First-principles data

According to rev-vdW-DF2, the band of the torsion of OH bonded to Si (one mode per cell) at the reacting site before the step O-HfCl3* + H2S → O-HfCl2(SH)* + HCl (earlier: HfCl4 binds at O-H and loses Cl as HCl) on Q³ α-cristobalite SiO2(101) surface (4.9 SiOH nm⁻²) (1.6 nm² surface cell) (remark: such values missed their lab check in r2SCAN+rVV10) has an ω_harm of 501 cm-1.

According to DFT-r2SCAN, a Ga atom (bonded to 4 O; 3.53 Å from the defect) at an O vacancy (charge +2; the missing O was bonded to 3 In and 1 Zn; nearest metals In at 2.2 Å, In at 2.4 Å, In at 2.8 Å, In at 3.3 Å and Zn at 3.5 Å) in amorphous InGaZnO4 with a low mass density of 5.53 g cm⁻³ (remark: not checked against measurements; a learned potential made the glass; includes a lasting rearrangement of the glass; without the cell's charged background, about 0.2 eV higher per unit of positive charge; with the core hole its sign may differ) has a ΔEB(Ga 1s, initial state) with respect to the pristine-film Ga average of 0.23 eV and a Ga 1s binding energy shift without final-state effects, relative to the same atom in the absence of the defect of -0.01 eV.